DFT results

We ran rSCAN on Ge5SiN8 (F-43m) (remark: doubtful) and found that its hole effective mass (harmonic mean over directions) is 0.702 m_e.
We ran HSE06 on RuRh2Pt (I-4m2) (+1% uniaxial strain along [001]) and found that its atomic volume is 14 A^3/atom.
We ran r2SCAN on Y4Si3Ge (Cm, #8) and found that its computed bandgap is 0.0 eV.
We ran PET-OMAD-S (machine-learned potential) on GaAl2PBi2 (P3m1, #156) and found that its bulk modulus B is 48 GPa.